Simulation summary

crystal, space group, functional, result
CaMnCr₂O₆, "Amm2, orthorhombic", PBEsol, E_f -2.21 eV atom⁻¹
MgAu₃Ga₂, "P3̄m1, trigonal", PBE, E_f -0.29 eV atom⁻¹
Cu₂UO₂(PO₄)₂, "C2/m, monoclinic", a test of r2SCAN's magnetic order (no splitting calculated), average altermagnetic spin splitting (HSE06) 0.000 eV
BaYb₂F₆, "P6̄2m, hexagonal", PBE0, theoretical min. direct gap 3.40 eV; volumetric mass density 7.32 g/cm^3; E_compound − E_competing phases 92 meV/atom